DFT results

Calculations on the SiF(NH$_2$) + F⁺ + 2e⁻ channel in the electron ionization of gas-phase SiF$_2$(NH$_2$) with ωB97M-V//ωB97X-D3(BJ) (remark: not checked against measurements) yield a thermochemical threshold energy at 0 K of 21.78 eV. With LAK on r2SCAN geometries, we obtain for an O atom (bonded to 3 In and 1 Ga; 2.97 Å from the defect) at an O vacancy (charge 0; the missing O was bonded to 1 In and 2 Ga; nearest metals Ga at 1.4 Å, Ga at 1.6 Å, In at 2.6 Å, In at 3.8 Å and In at 3.9 Å) in a-InGaO (In:Ga = 1:1) (remark: such values missed their lab check; a learned potential made the glass) a quadrupole coupling C_Q of ¹⁷O of 2.13 MHz. Calculations on Zn interstitial in a-InGaZnO$_4$ (total charge +2, E$_F$ halfway between the band edges, sample mean over cells with the metal at each cell's lowest-energy site) with r2SCAN+rVV10 on r2SCAN geometries (remark: not checked against measurements; a learned potential made the glass) yield a solution energy (against bulk Zn) of -2.74 eV and a solution energy (against a free Zn atom) of -4.43 eV. Calculations on the gas-phase reaction Si(SiMe3)(NMe2)3 → Si(NMe2)3 + SiMe3 with a collision-limit estimate on ωB97M(2)//PBE0-D3(BJ) (remark: not checked against measurements) yield a log10 of an upper bound on the high-pressure rate constant in s⁻¹ (200 °C) of -16.3, a log10 of an upper bound on the high-pressure rate constant in s⁻¹ (300 °C) of -9.9 and a log10 of an upper bound on the high-pressure rate constant in s⁻¹ (400 °C) of -5.5. With HSE06 on r2SCAN geometries, we obtain for an H atom (neighbours Ga at 1.65 Å (which has 3 O), Zn at 1.75 Å (3 O); nearest O at 2.78 and 2.82 Å) at an O vacancy holding one H (charge +1; as H on metal; the missing O was bonded to 2 Ga and 1 Zn; nearest metals Ga at 1.8 Å, Zn at 1.8 Å, Ga at 2.9 Å, Zn at 3.8 Å and Ga at 3.9 Å) in amorphous InGaZnO$_4$ (remark: such values missed their lab check, which had only other elements; a learned potential made the glass) a quadrupole coupling C_Q of ²H of 0.072 MHz and a field-gradient asymmetry η of 0.29. Calculations on Mo$_3$Si-on-Mo$_3$Si(110) thermal ALD (Si-terminated starting surface, Mo(C$_6$H$_6$)$_2$ pulse, then SiCl$_4$ pulse, then H$_2$ pulse) (doses: 10 Pa for 2 s then 100 Pa for 10 s then 100 Pa for 10 s, with 5 s purges) with a mean-field microkinetic model on RPBE//rev-vdW-DF2 (worse than guessing on published processes) (remark: this model missed its lab check; the model has no sink for the precursor's carbon, so any that stays limits growth; some by-products' volatility is assumed; no growth of Mo3Si; that may be false, as this functional puts deposition too far uphill) yield a net Mo growth per cycle (100 °C) of 0.00 atoms/nm², a net Si growth per cycle (100 °C) of 0.00 atoms/nm², a net Mo growth per cycle (200 °C) of 0.00 atoms/nm², a net Si growth per cycle (200 °C) of 0.00 atoms/nm², a net Mo growth per cycle (300 °C) of 0.00 atoms/nm² and a net Si growth per cycle (300 °C) of 0.00 atoms/nm². With r2SCAN, we obtain for Ag substituting for W at the unstable stacking fault for 1/2[11-1] slip on (112) in tungsten [Im-3m] (remark: not checked against measurements; the reference site may not be converged) a segregation energy (on the site nearest the fault plane, negative if bound) of -1.191 eV. With r2SCAN-D4//ωB97X-D3(BJ), we obtain for the gas-phase reaction Si(CH3)3(N(CH3)2) + cyclo[CH2SiH2CH2SiH2] → Si(CH3)3(CH2SiH2CH2SiH2N(CH3)2) (second reactant: a molecular model of a carbosilane ring of two Si; surface modeled: a low-k organosilicate) (remark: not checked against measurements) a reaction enthalpy at 298 K of -91.4 kJ/mol. With ωB97M-V//ωB97X-D3(BJ), we obtain for MoO$_2$I$_2$ + H$_2$O → MoO(OH)$_2$I$_2$ (addition, gas phase) (remark: not checked against measurements) a reaction enthalpy at 298 K of -0.2 kJ/mol, a Gibbs energy of reaction at 100 °C and 1 bar of 55.1 kJ/mol, a Gibbs energy of reaction at 200 °C and 1 bar of 69.8 kJ/mol, a Gibbs energy of reaction at 300 °C and 1 bar of 84.1 kJ/mol and a Gibbs energy of reaction at 400 °C and 1 bar of 98.3 kJ/mol. Calculations on the formation of CuH(OH)Cl from CuCl and H$_2$O by gas-phase oxidative addition with PW6B95-D3(BJ)//ωB97X-D3(BJ) (remark: the same calculation in ωB97M-V missed its lab check on transition metals' reaction enthalpies; a species has a lower, rearranged form; a species is a high-lying triplet, not what would really form) yield a reaction enthalpy at 298 K of 237.4 kJ/mol. Calculations on the reaction O-H* + SiMe3(NHSiMe3) → O-SiMe3* + SiMe3(NH2) (first ligand exchange) on α-cristobalite SiO2(101) with 4.9 single silanols per nm² (1.63 nm² cell) with transition-state theory on r2SCAN+rVV10 (remark: this method missed its lab check on barriers) yield a log10 of the rate constant of crossing the barrier in s⁻¹ (from the adsorbed state, 100 °C) of 0.7, a log10 of the rate constant of crossing the barrier in s⁻¹ (from the adsorbed state, 200 °C) of 3.1, a log10 of the rate constant of crossing the barrier in s⁻¹ (from the adsorbed state, 300 °C) of 4.7 and a log10 of the rate constant of crossing the barrier in s⁻¹ (from the adsorbed state, 400 °C) of 5.8. With one-shot HSE06 on r2SCAN+rVV10 orbitals and geometries, we obtain for an unsupported (110) slab of rutile TiO$_2$ (space group P42/mnm) containing 4 cation layers (double-sided adsorption, 1 H$_2$O per side per (2×1) cell of 38 Å²) (remark: not checked against measurements; sensitive to the arrangement of H; one-shot gaps come out too wide in this compound; the k-mesh can miss a band edge) an electron affinity (mean of both faces) of 3.21 eV and a calculated band gap (counting any surface states) of 4.07 eV. With r2SCAN, we obtain for a-In-Ga-Zn-O (In:Ga:Zn = 1:3:2) containing an H_i defect (charge: -1, species: hydroxyl, metal neighbors of O: Ga 1.84 Å, Zn 2.15 Å, In 2.64 Å, H to next O: 1.71 Å) (remark: a learned potential made the glass; this method's wavenumbers just missed their lab check) a harmonic O-H stretch wavenumber of 3162 cm-1, a O-H bond length of 0.994 Å and a Bader charge of H of 0.63 e. Calculations on a Ga atom (bonded to 4 O; 2.76 Å from the defect) at an O vacancy (charge +2; the missing O was bonded to 3 In and 1 Ga; nearest metals In at 2.1 Å, In at 2.5 Å, In at 2.5 Å, Ga at 2.8 Å and Ga at 3.7 Å) in amorphous In-Ga-Zn oxide (In:Ga:Zn = 3:2:1) with r2SCAN (remark: such values missed their lab check; a learned potential made the glass) yield a quadrupole coupling C_Q of ⁷¹Ga of -26.1 MHz and a field-gradient asymmetry η of 0.84. Calculations on an O atom (bonded to 4 In; 2.62 Å from the defect) at an O vacancy (charge 0; the missing O was bonded to 4 In; nearest metals In at 1.5 Å, In at 2.1 Å, In at 2.2 Å, In at 2.6 Å and Zn at 3.7 Å) in amorphous In-Ga-Zn oxide (In:Ga:Zn = 5:1:6) with r2SCAN (remark: not checked against measurements; a learned potential made the glass; with the core hole its sign may differ) yield an initial-state O 1s binding-energy shift (relative to its element's mean in the defect-free film) of 0.33 eV and an initial-state O 1s binding-energy shift (relative to the same atom without the defect) of 0.25 eV. Calculations on gaseous Fe(C6H6)(C4H6) (C4H6: butadiene) with ωB97M-V//PBE0-D3(BJ) yield a ground-state spin multiplicity of 1. Calculations on a 5-layer stack of MoS2 in AbA BcB CbC BcB CaC stacking (sites lettered from the bottom, anions in capitals) with HSE06 on r2SCAN+rVV10 geometries (remark: not checked against measurements) yield a valence band maximum relative to the vacuum above (at Γ) of -5.817 eV, a share of the valence band maximum on layer 1 from the bottom of 4 %, a share of the valence band maximum on layer 2 from the bottom of 22 %, a share of the valence band maximum on layer 3 from the bottom of 35 %, a share of the valence band maximum on layer 4 from the bottom of 30 % and a share of the valence band maximum on layer 5 from the bottom of 9 %. Calculations on (Li, Ti)-codoped w-AlN with Li on 2.08% and Ti on 4.17% of cation sites (no applied stress, one SQS realization with cell contents Al$_{45}$Ti$_2$LiN$_{48}$) with LDA (remark: the same calculation in r2SCAN+rVV10 missed its lab check) yield an electromechanical coupling kt² of 9.5 %. With PBEsol, we obtain for Mn diffusion along the coincidence interface of Cu(111) with β-Si3N4(0001) (domain-matched at 9:1 surface unit cells, 0° twist, Si$_3$N$_4$ carrying strains of -0.3% and -0.3%) (remark: the same calculation in r2SCAN missed its lab check; an idealized interface) an energy of the substitutional Mn above the most stable state of Mn there of 0.00 eV, an energy of the pair of substitutional Mn and a vacancy on Cu sites above the most stable state of Mn there of 0.63 eV and an energy of the Mn interstitial or interstitialcy above the most stable state of Mn there of 0.34 eV. With PBE0-D3(BJ) on r2SCAN+rVV10 geometries, we obtain for the reaction Si-N + HF → Si-F + H-N of one molecule with one Si-N bond in amorphous Si$_{46}$N$_{32}$C$_{26}$H$_{28}$ (SiCN:H, [H] = 21 at.%) (attack at Si bearing 3 N and 1 C, one 1.79 Å bond chosen as representative, leaving N attached to 3 Si with its other bonds 116° and 120° from it) (remark: the glass is a bond-switching model; this glass's gap and easiest reactions may be those of defects; the attacked bond doesn't fully break) a calculated gap of the cell at Γ (in the product) of 4.66 eV. With LDA, we obtain for brookite TiO2 with 4 Al for Ti and 4 Sb for Ti in 8 formula units (relaxed to zero stress, lowest-energy configuration sampled) (remark: the same calculation in r2SCAN+rVV10 missed its lab check; these methods wrongly put other TiO2 phases below rutile; the brookite cell's phonons weren't tested) an energy relative to the rutile phase of 136.2 meV per formula unit. With HSE06 on r2SCAN geometries, we obtain for an O atom (bonded to 3 In and 1 Zn; 2.58 Å from the defect) at an O vacancy holding one H (charge -1; as H on metal; the missing O was bonded to 2 In and 1 Zn; nearest metals In at 1.6 Å, In at 1.8 Å, Zn at 2.3 Å, In at 3.2 Å and In at 3.3 Å) in a-InZnO (In:Zn = 1:1) (remark: such values missed their lab check; a learned potential made the glass; the structure isn't a minimum in HSE06; it may ionize in a larger cell; metals trap two of the electrons, and in HSE06 such forms are almost never as stable as charge +1) a quadrupole coupling C_Q of ¹⁷O of -1.48 MHz. With r2SCAN+rVV10, we obtain for 1L-WS$_2$ on 1L-MoS$_2$ (R-type, AbA BcB) (sites lettered from the bottom, anions in capitals, strained to a common lattice, doped by two symmetric gates, carriers at 300 K, atoms held fixed, steps are vacuum above minus below, each extrapolated to the plane midway between the outermost atoms) (remark: this method missed its lab check) an electrostatic potential step with 3×10¹³ holes per cm² of 50.3 mV, an electrostatic potential step with 1×10¹³ holes per cm² of 5.9 mV, an electrostatic potential step with 0.3×10¹³ holes per cm² of -13.4 mV, an electrostatic potential step with no carriers of -22.4 mV, an electrostatic potential step with 0.3×10¹³ electrons per cm² of 8.0 mV and an electrostatic potential step with 1×10¹³ electrons per cm² of 78.8 mV. Calculations on the reaction NH$_2$* + O* → NH* + OH* on Si-terminated NiSi$_2$(111) with harmonic transition-state theory on RPBE//rev-vdW-DF2 yield a log10 of the forward rate constant in s⁻¹ (200 °C, per site at unit coverages) of 7.2, a log10 of the forward rate constant in s⁻¹ (300 °C, per site at unit coverages) of 7.9, a log10 of the forward rate constant in s⁻¹ (400 °C, per site at unit coverages) of 8.3 and a log10 of the backward rate constant in s⁻¹ (300 °C, per site at unit coverages) of 11.0.